Simulation summary

cubic AgPtCu4 (F-43m, #216); EAM (force field) (remark: without LO-TO splitting); ω_max(Γ) 400 cm^-1
MgZn4HgO6 (C2); HSE; E_form -1.35 eV atom⁻¹